gaseous RuO2H2⁺, doublet, rearranged, cation of: dihydridodioxoruthenium by ωB97X-D3(BJ) -> ZPVE 0.584 eV, lowest normal-mode frequency (harmonic) 145 cm-1, highest harmonic vibrational frequency 3243 cm-1
gaseous Bi(vinyl)3⁻, doublet, anion of: trivinylbismuth by ωB97X-D3(BJ) (remark: the ion is at best metastable) -> ZPVE 3.301 eV
gaseous ScCl3(NCMe)⁻, doublet, anion of: (acetonitrile)trichloroscandium by ωB97X-D3(BJ) -> ZPVE 1.328 eV
gaseous Ge(OH)(hfac)⁻, doublet, anion of: (hexafluoroacetylacetonato)(hydroxo)germanium by ωB97X-D3(BJ) -> ZPVE 2.145 eV
gaseous IrCl(PF3)2⁺, doublet, cation of: chlorobis(trifluorophosphine)iridium by ωB97X-D3(BJ) -> ZPVE 0.662 eV
gaseous Fe(CO)4(NH3)⁻, doublet, in loosely held pieces, anion of: amminetetracarbonyliron by ωB97X-D3(BJ) -> ZPVE 1.863 eV
gaseous GeClBr2⁺, singlet, cation of: dibromochlorogermyl radical by ωB97X-D3(BJ) -> ZPVE 0.101 eV
gaseous Ta(SiCl3)Cl4⁺, doublet, rearranged, cation of: tetrachloro(trichlorosilyl)tantalum by ωB97X-D3(BJ) -> ZPVE 0.339 eV
gaseous SeEt2, name: diethylselenium by ωB97X-D3(BJ) -> ZPVE 3.626 eV
gaseous HfEtCl⁻, doublet, anion of: chloro(ethyl)hafnium by ωB97X-D3(BJ) -> ZPVE 1.694 eV
gaseous SnO2, name: tin dioxide by ωB97X-D3(BJ) -> ZPVE 0.131 eV
gaseous TiMe2⁻, doublet, anion of: dimethyltitanium by ωB97X-D3(BJ) -> ZPVE 1.784 eV
gaseous ZnH(SiMe3)⁺, doublet, cation of: hydrido(trimethylsilyl)zinc by ωB97X-D3(BJ) -> ZPVE 3.168 eV
gaseous AsCl2(NHtBu)⁻, doublet, anion of: (tert-butylamino)dichloroarsine by ωB97X-D3(BJ) -> ZPVE 3.829 eV
gaseous BO(OH), name: hydroxooxoboron by ωB97X-D3(BJ) -> ZPVE 0.556 eV
gaseous RuMe(CO)2⁻, singlet, anion of: dicarbonyl(methyl)ruthenium by ωB97X-D3(BJ) -> ZPVE 1.365 eV